Calculated properties

Task: estimate the r2SCAN+rVV10 result for Sr:ZrO₂ in the antipolar Pbca phase, 3.12 cation% Sr, with compensating V_O on 1.56% of O sites (epitaxially strained to the (111) plane of the polar phase at -2% biaxial strain, in its own lowest-energy orientation, single Zr₃₁SrO₆₃ SQS).
Answer: mean atomic charge of Sr from Bader analysis 1.59 e, mean atomic charge of Zr from Bader analysis 2.68 e and mean atomic charge of O from Bader analysis -1.34 e

Task: estimate the r2SCAN+rVV10 result for Sr-doped monoclinic ZrO₂ (P21/c) with Sr on 6.25% of cation sites and charge-compensating vacancies on 3.12% of O sites (epitaxially strained to the (001) plane of the polar phase at -2% biaxial strain, in its own lowest-energy orientation, single Zr₃₀Sr₂O₆₂ SQS).
Answer: mean atomic charge of Sr from Bader analysis 1.59 e, mean atomic charge of Zr from Bader analysis 2.67 e and mean atomic charge of O from Bader analysis -1.34 e

Task: estimate the r2SCAN+rVV10 result for Hf₀.₅Zr₀.₅O₂:Sr (Pca2₁, 3.12% cation-site substitution, 1.56% of O sites vacant for charge balance) (film orientation (001), +1% biaxial strain, Zr₁₆Hf₁₅SrO₆₃ simulation cell, one quasi-random structure).
Answer: mean atomic charge of Sr from Bader analysis 1.59 e, mean atomic charge of Hf from Bader analysis 2.73 e, mean atomic charge of Zr from Bader analysis 2.69 e and mean atomic charge of O from Bader analysis -1.36 e

Task: estimate the r2SCAN+rVV10 result for orthorhombic HfO₂ (Pca21, No. 29) with 6.25% of its cations replaced by Sr, one (001) cation plane being filled before the adjacent one is started, and 3.12% of its O sites left vacant to balance the charge (no external stress, supercell composition Hf₃₀Sr₂O₆₂).
Answer: mean atomic charge of Sr from Bader analysis 1.59 e, mean atomic charge of Hf from Bader analysis 2.72 e and mean atomic charge of O from Bader analysis -1.37 e

Task: estimate the r2SCAN+rVV10 result for Sr:HfO₂ in the antipolar Pbca phase, 3.12 cation% Sr, with compensating V_O on 1.56% of O sites (epitaxially strained to the (111) plane of the polar phase at 0% biaxial strain, in its own lowest-energy orientation, single Hf₃₁SrO₆₃ SQS).
Answer: mean atomic charge of Sr from Bader analysis 1.60 e, mean atomic charge of Hf from Bader analysis 2.73 e and mean atomic charge of O from Bader analysis -1.37 e

Task: estimate the r2SCAN+rVV10 result for Hf₀.₂₅Zr₀.₇₅O₂ in the tetragonal P42/nmc structure with Sr replacing 3.12% of the cations, charge-balanced by vacancies on 1.56% of the O sites (σ = 0, single SQS configuration, Zr₂₄Hf₇SrO₆₃) (remark: the tetragonal cell is distorted, and is tetragonal only on average).
Answer: mean atomic charge of Sr from Bader analysis 1.60 e, mean atomic charge of Zr from Bader analysis 2.70 e, mean atomic charge of Hf from Bader analysis 2.73 e and mean atomic charge of O from Bader analysis -1.36 e

Task: estimate the r2SCAN+rVV10 result for ZrO₂:Sr (Pca2₁, 6.25% cation-site substitution, 3.12% of O sites vacant for charge balance) (σ = 0, single SQS configuration, Zr₃₀Sr₂O₆₂).
Answer: mean atomic charge of Sr from Bader analysis 1.60 e, mean atomic charge of Zr from Bader analysis 2.68 e and mean atomic charge of O from Bader analysis -1.35 e

Q: What does r2SCAN+rVV10 give for tetragonal (P42/nmc) ZrO₂ co-doped with 3.12 at.% Sr and 3.12 at.% Mo (cation basis) (σ = 0, single SQS configuration, Zr₃₀SrMoO₆₄)?
A: The mean atomic charge of Sr from Bader analysis is 1.59 e, the mean atomic charge of Zr from Bader analysis is 2.70 e, the mean atomic charge of Mo from Bader analysis is 2.80 e and the mean atomic charge of O from Bader analysis is -1.33 e.

Q: What does r2SCAN+rVV10 give for ZrO₂ in the tetragonal P42/nmc structure with Sr replacing 3.12% of the cations, charge-balanced by vacancies on 1.56% of the O sites (σ = 0, single SQS configuration, Zr₃₁SrO₆₃)?
A: The mean atomic charge of Sr from Bader analysis is 1.59 e, the mean atomic charge of Zr from Bader analysis is 2.69 e and the mean atomic charge of O from Bader analysis is -1.35 e.